Simulation summary

[PBEsol+DMFT] Al2NiS4 in C2/m, no. 12, lattice parameters set to NiCr2S4 values: maximum dynamically screened moment of a d shell in the paramagnetic state = 0.663 μB, maximum short-time (τ = 0) d-shell moment = 1.177 μB, quasiparticle mass renormalization = 2.197
[PBEsol+DMFT] MnFe3PtNi3 in Cm (remark: not the ground state): maximum dynamically screened moment of a d shell in the paramagnetic state = 3.077 μB, maximum short-time (τ = 0) d-shell moment = 3.365 μB
[PBEsol+DMFT] V3Se4 in P-1, no. 2, +2.25% uniaxial strain parallel to [100]: maximum dynamically screened moment of a d shell in the paramagnetic state = 2.195 μB, maximum short-time (τ = 0) d-shell moment = 2.604 μB
[PBEsol+DMFT] Sn3VS8 in P3m1, no. 156: maximum dynamically screened moment of a d shell in the paramagnetic state = 1.023 μB, maximum short-time (τ = 0) d-shell moment = 1.923 μB, quasiparticle mass renormalization = 1.960
[PBEsol+DMFT] copper metavanadate in P-1, no. 2, (001) plane strained biaxially by -2.4%, remaining dimensions unchanged: maximum dynamically screened moment of a d shell in the paramagnetic state = 0.803 μB, maximum short-time (τ = 0) d-shell moment = 1.453 μB
[PBEsol+DMFT] NiLaSb in P6_3/mmc, no. 194: maximum dynamically screened moment of a d shell in the paramagnetic state = 0.051 μB, maximum short-time (τ = 0) d-shell moment = 0.967 μB, quasiparticle mass renormalization = 1.151
[PBEsol+DMFT] NiFeSb in P-62m, no. 189 (remark: not the ground state): maximum dynamically screened moment of a d shell in the paramagnetic state = 1.768 μB, maximum short-time (τ = 0) d-shell moment = 2.295 μB, quasiparticle mass renormalization = 3.987
[PBEsol+DMFT] InFeY in C2/m, no. 12, under 6 GPa: maximum dynamically screened moment of a d shell in the paramagnetic state = 0.604 μB, maximum short-time (τ = 0) d-shell moment = 1.843 μB, quasiparticle mass renormalization = 1.727
[PBEsol+DMFT] B19 TiPt in Pmma, +3% uniaxial strain along [010]: maximum dynamically screened moment of a d shell in the paramagnetic state = 0.243 μB, maximum short-time (τ = 0) d-shell moment = 1.618 μB, quasiparticle mass renormalization = 1.222
[PBEsol+DMFT] CsCl-type CoSi in Pm-3m, +1% uniaxial strain along [111]: maximum dynamically screened moment of a d shell in the paramagnetic state = 0.253 μB, maximum short-time (τ = 0) d-shell moment = 1.311 μB, quasiparticle mass renormalization = 1.430
[PBEsol+DMFT] Au5Fe in C2/m, no. 12: maximum dynamically screened moment of a d shell in the paramagnetic state = 2.782 μB, maximum short-time (τ = 0) d-shell moment = 2.878 μB
[PBEsol+DMFT] bilayer strontium ruthenate in I4/mmm, no. 139, (110) plane strained biaxially by +2%, remaining dimensions unchanged: maximum dynamically screened moment of a d shell in the paramagnetic state = 1.264 μB, maximum short-time (τ = 0) d-shell moment = 1.868 μB, quasiparticle mass renormalization = 2.739
[PBEsol+DMFT] InAg4Mn3 in I4/mmm, no. 139, lattice parameters set to Mn3Pd4In values: maximum dynamically screened moment of a d shell in the paramagnetic state = 3.673 μB, maximum short-time (τ = 0) d-shell moment = 3.777 μB
[PBEsol+DMFT] Ni4Pd2FeMn in Pmm2, no. 25: maximum dynamically screened moment of a d shell in the paramagnetic state = 3.725 μB, maximum short-time (τ = 0) d-shell moment = 3.854 μB
[PBEsol+DMFT] BiFeO4 in I4_1/a, no. 88, under 3 GPa: maximum dynamically screened moment of a d shell in the paramagnetic state = 3.152 μB, maximum short-time (τ = 0) d-shell moment = 3.415 μB
[PBEsol+DMFT] Ga5FeOs4 in P4/mmm, no. 123, +1.6% equibiaxial strain in (110): maximum dynamically screened moment of a d shell in the paramagnetic state = 1.033 μB, maximum short-time (τ = 0) d-shell moment = 1.974 μB, quasiparticle mass renormalization = 1.469
[PBEsol+DMFT] wolframite-type nickel molybdate, under 10 GPa: maximum dynamically screened moment of a d shell in the paramagnetic state = 1.804 μB, maximum short-time (τ = 0) d-shell moment = 1.865 μB
[PBEsol+DMFT] Ni5Li in P-62m, no. 189: maximum dynamically screened moment of a d shell in the paramagnetic state = 0.329 μB, maximum short-time (τ = 0) d-shell moment = 1.021 μB, quasiparticle mass renormalization = 2.256
[PBEsol+DMFT] D022 Pt3V in I4/mmm, no. 139, (001) plane strained biaxially by +2.4%, remaining dimensions unchanged: maximum dynamically screened moment of a d shell in the paramagnetic state = 0.691 μB, maximum short-time (τ = 0) d-shell moment = 1.992 μB, quasiparticle mass renormalization = 1.402
[PBEsol+DMFT] CoRu5Sn6 in C2/m, -2.4% biaxial strain in the (001) plane: maximum dynamically screened moment of a d shell in the paramagnetic state = 0.894 μB, maximum short-time (τ = 0) d-shell moment = 1.545 μB, quasiparticle mass renormalization = 1.734
[PBEsol+DMFT] CoCaC in P4/nmm, no. 129: maximum dynamically screened moment of a d shell in the paramagnetic state = 0.048 μB, maximum short-time (τ = 0) d-shell moment = 1.423 μB, quasiparticle mass renormalization = 1.102
[PBEsol+DMFT] Pb3Ni2IrLa3 in P-62m, no. 189: maximum dynamically screened moment of a d shell in the paramagnetic state = 0.053 μB, maximum short-time (τ = 0) d-shell moment = 1.000 μB, quasiparticle mass renormalization = 1.113
[PBEsol+DMFT] PtRuTa2 in Cmmm, no. 65, +0.8% uniaxial strain parallel to [001]: maximum dynamically screened moment of a d shell in the paramagnetic state = 0.000 μB, maximum short-time (τ = 0) d-shell moment = 1.487 μB, quasiparticle mass renormalization = 1.026
[PBEsol+DMFT] Ni2Fe3 in P4/mmm, no. 123: maximum dynamically screened moment of a d shell in the paramagnetic state = 2.220 μB, maximum short-time (τ = 0) d-shell moment = 2.582 μB
[PBEsol+DMFT] Co2YSi2 in Fmmm, no. 69, lattice parameters set to UCo2Si2 values: maximum dynamically screened moment of a d shell in the paramagnetic state = 0.149 μB, maximum short-time (τ = 0) d-shell moment = 1.364 μB, quasiparticle mass renormalization = 1.245
[PBEsol+DMFT] AlPt4CoRu2 in P4/mmm, no. 123 (remark: not the ground state): maximum dynamically screened moment of a d shell in the paramagnetic state = 1.259 μB, maximum short-time (τ = 0) d-shell moment = 1.801 μB, quasiparticle mass renormalization = 1.924
[PBEsol+DMFT] Mn2Ge in P6_3/mmc, no. 194: maximum dynamically screened moment of a d shell in the paramagnetic state = 2.674 μB, maximum short-time (τ = 0) d-shell moment = 3.045 μB
[PBEsol+DMFT] TiCaBr5 in C2/c, no. 15: maximum dynamically screened moment of a d shell in the paramagnetic state = 1.019 μB, maximum short-time (τ = 0) d-shell moment = 1.447 μB
[PBEsol+DMFT] Ti2Te3 in R-3, no. 148, -3% equibiaxial strain in (10-10): maximum dynamically screened moment of a d shell in the paramagnetic state = 0.355 μB, maximum short-time (τ = 0) d-shell moment = 1.651 μB, quasiparticle mass renormalization = 1.314
[PBEsol+DMFT] AlMoCo7Ta3 in P3m1, no. 156: maximum dynamically screened moment of a d shell in the paramagnetic state = 0.303 μB, maximum short-time (τ = 0) d-shell moment = 1.751 μB, quasiparticle mass renormalization = 1.387
[PBEsol+DMFT] NiFe2 in Immm, no. 71, (010) plane strained biaxially by +2%, remaining dimensions unchanged: maximum dynamically screened moment of a d shell in the paramagnetic state = 1.917 μB, maximum short-time (τ = 0) d-shell moment = 2.444 μB, quasiparticle mass renormalization = 4.240
[PBEsol+DMFT] InCr6P in Pm-3, no. 200, lattice parameters set to Cr6AlP values: maximum dynamically screened moment of a d shell in the paramagnetic state = 0.170 μB, maximum short-time (τ = 0) d-shell moment = 1.923 μB, quasiparticle mass renormalization = 1.256